According to PBEsol, harmonic, YPd2Ge2 in I4/mmm (element: Ge) has a 1D u_rms (Ge, 298 K, PBEsol) of 0.092 Å.

At the PBEsol, harmonic level, orthorhombic AlScGe in Cmcm, #63 (element: Ge) shows a 1D u_rms (Ge, 298 K, PBEsol) of 0.076 Å.

At the PBEsol, harmonic level, orthorhombic RuTaGe in Pnma, #62 (element: Ge) shows a 1D u_rms (Ge, 298 K, PBEsol) of 0.075 Å.

According to PBEsol, harmonic, tetragonal Pd2LaGe2 in I4/mmm, #139 (element: Ge) has a 1D u_rms (Ge, 298 K, PBEsol) of 0.101 Å.